DFT results

A Pt_{Rh}^{0} center in Pt5RhY2 (space group Pbam, No. 55) (vs. pure elements, 32 atoms/cell) was studied in PET-MAD-S 1.6 (machine-learned potential), where its defect formation energy equals -0.59 eV.